compound; case; functional; remark; shortest Ag-Cu distance from the solute [Å]; shortest Ag-Al distance from the solute [Å]; shortest Ag-N distance from the solute [Å]; Bader charge of the Ag solute [e]; Hirshfeld magnetic moment of the Ag solute [μB]; Voronoi volume of the Ag solute [Å³]
silver segregated at the Cu(111)∥Al-terminated wz-AlN(0001) coincidence interface; minimum-energy site, areal solute density 1/0.72 nm⁻², commensurate 13:9 surface cells, θ = 13.9°, ε(AlN) = -2.2%, -2.2%; r2SCAN meta-GGA; an idealized interface, with no sites tried inside the AlN; 2.58; 2.74; 3.20; -0.52; 0.00; 13.7